DFT results

With PET-OMat-S (machine-learned potential), we obtain for HfTiO4 (P21212) (-1% biaxial strain in the (001) plane) an atomic volume of 11.3 Å³/atom. Calculations on a two-dimensional structure of GaSbSe2Te (+4.5% biaxial strain in its plane) with DFT-LDA (remark: doubtful) yield a valence band maximum below the vacuum level of 5.73 eV. With RPBE, we obtain for CoFe3B4 (Pm, No. 6) (-3% uniaxial strain along [010]) a density of states N(E) averaged over approximately E_F ± 0.2 eV of 0.659 states/eV per atom, a spin polarization near the Fermi level of -64.13 % and a largest atomic spin magnetic moment of 1.395 μ_B. Calculations on Ta5W3 (Cmm2, No. 35) (on the lattice of W3Mo5) with DFT-LDA yield a density of states N(E) averaged over approximately E_F ± 0.2 eV of 0.787 states/eV per atom.